ωB97X-D3(BJ) gives gaseous SbCl2(NiPr2)⁻ (doublet, anion of: dichloro(diisopropylamido)antimony) a center–ligand internuclear distance R(Sb–Cl) of 2.649 Å, a Sb–N interatomic distance of 2.015 Å, a θ(Cl–Sb–Cl) of 175 degrees and a Cl-Sb-N bond angle of 92 degrees.